Calculated properties

At the DD-PBE0 on HSE06 geometries level, substitutional iridium on the zirconium site (Ir$_{\mathrm{Zr}}$) in m-zirconium oxide (charge -2, spin 1/2, about C1 symmetry, nucleus: Zr with 7 O at 2.03 to 2.29 Å, 3.81 Å from the atom with the most spin) (remark: hardly checked against measurements for such a metal; this charge is never the stable one; the isotropic part lacks core polarization) shows an axial ⁹¹Zr hyperfine coupling b (A∥ = a + 2b) of -0.48 MHz.